ν-DyBO3 (P-1): theory against experiment

Density. In the lab it is 7.113 g/cm³ (χ-DyBO3 (triclinic), polymorph made under high pressure). Calculations give 6.66 g/cm³ with DFT (r2SCAN), 6.41 g/cm³ with DFT (PBE) and 6.74 g/cm³ with r2SCAN0.